Computed values

| Formula | Space group | Functional | Remark | Result |
|---|---|---|---|---|
| Ti3WCu2 | P4/mmm | DFT (r2SCAN) | - | nearest neighbours (Ti–Cu) 2.68 Å; nearest neighbours (Ti–W) 2.69 Å |
| Br6 Rb1 Ti2 | C2/m, no. 12 | hybrid DFT (HSE06) | - | sizes of the largest moments within atomic spheres (Ti) 1.24 μB |
| As2 Ca1 Mg2 | P-3m1, no. 164 | DFT (r2SCAN) | - | hole mass (in the ab plane) 1.0 m_e; hole mass (along c) 0.20 m_e |
| Fe3Rh | P4/mmm | DFT (r2SCAN) | - | electrons per atom (filled shells, Fe 3d) 6.6; band centre from the Fermi level (filled shells, Fe 3d) -2.88 eV; electrons per atom (filled shells, Rh 4d) 8.4; band centre from the Fermi level (filled shells, Rh 4d) -3.05 eV |
| Co1 Rh2 Sc3 | P-3m1, no. 164 | DFT (r2SCAN) | - | plasma frequency 3.71 eV; rms Fermi velocity 5.62 ×10⁵ m/s; resistivity times mean free path 20.9 ×10⁻¹⁶ Ω m²; lowest plasma frequency 3.53 eV; highest plasma frequency 3.80 eV; resistivity times mean free path along best axis 20.2 ×10⁻¹⁶ Ω m² |
| C14H12AgN3O5 | P-1, no. 2 | r²SCAN+rVV10 | - | electrons per atom (filled shells, Ag 4d) 9.9; band centre from the valence band top (filled shells, Ag 4d) -1.58 eV; electrons per atom (filled shells, C 2p) 2.6; band centre from the valence band top (filled shells, C 2p) -5.39 eV; electrons per atom (filled shells, O 2p) 4.3; band centre from the valence band top (filled shells, O 2p) -4.19 eV |
| Rh16 Si7 Zr6 | Fm-3m, no. 225 | DFT (r2SCAN) | - | states at the Fermi level 0.50 per eV per atom |
| Ca1 Cr1 Ge3 | P63/mmc, no. 194 | DFT (r2SCAN) | metallic, and in good metals electrons carry most of the heat | bulk over shear modulus 1.45; longitudinal sound speed 5.00 km/s; transverse sound speed 3.00 km/s; mean sound speed 3.32 km/s; Debye temperature 371 K; minimum lattice thermal conductivity 0.86 W/(m K) |
| Pt8 Ti1 | I4/mmm, no. 139 | DFT (r2SCAN) | - | mean Bader charge (Ti) 1.72 e; mean Bader charge (Pt) -0.22 e |
| Ga1 Li1 Sr1 | I4/mmm, no. 139 | DFT (r2SCAN) | - | field gradient Vzz (Li) -0.25 ×10²¹ V/m²; field gradient's asymmetry (Li) 0.67; quadrupole coupling size (Li) 0.239 MHz; highest NQR line (Li) 0.128 MHz; field gradient Vzz (Sr) 1.75 ×10²¹ V/m²; field gradient's asymmetry (Sr) 0.00 |
| Br5 Cl1 Cs2 Np1 | I4mm, no. 107 | r²SCAN+rVV10 | - | net magnetic moment 0.00 μB/atom |
| Ni4 Si2 Zr1 | P42/mnm, no. 136 | DFT (r2SCAN) | - | reflectance (450 nm) 46 %; reflectance (550 nm) 51 %; reflectance (633 nm) 60 %; reflectance (650 nm) 62 % |
| Cl8 Na1 Pu3 | R-3m, no. 166 | r²SCAN+rVV10 | - | magnetisation 0.64 T; spin polarisation at Fermi level 100 % |
| Au1 Cl6 Na3 | P21/c, no. 14 | r²SCAN+rVV10 | - | nearest neighbours (Au–Cl) 2.30 Å; nearest neighbours (Na–Cl) 2.73 Å |
| C8H9NO3 | P21, no. 4 | r²SCAN+rVV10 | - | electron mass (at 4° from the normal to the bc plane) 2.2 m_e; electron mass (along b) 2.2 m_e; electron mass (at 4° from c) 11 m_e |
| Ga2 Mg5 Zn12 | C2/m, no. 12 | DFT (r2SCAN) | - | states at the Fermi level per eV per atom of its element (Zn 3d) 0.007; states at the Fermi level per eV per atom of its element (Ga 4s) 0.067; states at the Fermi level per eV per atom of its element (Ga 4p) 0.34 |